Calculated properties

LAK on r2SCAN geometries predicts that an O atom (bonded to 1 In, 1 Ga and 1 Zn at 1.81 to 2.04 Å) in a-InGaZnO4 (low density, 5.24 g/cc) (defect-free quenched configuration #7) (remark: such values missed their lab check; a learned potential made the glass) has a NQCC C_Q for ¹⁷O of 5.26 MHz.